compound & case & functional & remark & average segregation energy per solute atom, referenced to the solute's most stable site in bulk Mo (negative = bound) [eV] \\
\hline
O at the asymmetric 35.4° grain boundary (1 -4 1)/(-11 -4 5) (Σ27) in bcc Mo & lowest-energy configuration from the search, coverage 1.58 nm⁻² & PBEsol & not checked against measurements; the solute changed the boundary's structure & -2.60 \\